First-principles data

Within PET-OMAD-S+D3(BJ) (machine-learned potential), Cl6 Ir1 Na1 Rb2 (space group #164) is found to have a volume of 25 Å³ per atom.